Q: What does r2SCAN molecular dynamics give for the recoil ejection of NH3 from the surface of β-Si3N4(0001) with 6.0 NH2 and 6.0 NH per nm², then modified (added HF: 1.3 per nm²) (kick along the outward normal to the group NH3 as a whole, which has no covalent bonds to the surface and whose N lies 0.64 Å below the highest atom, 1.50 nm² cell at 0 K, one trajectory after a recoil of 0.4487 eV) (remark: may be off, as the trajectory didn't conserve energy well)?
A: The rise of the NH3 (at 23.8 fs) is 0.53 Å, the rise of the NH3 (at 49.3 fs) is 1.02 Å and the rise of the NH3 (at 79.3 fs) is 1.52 Å.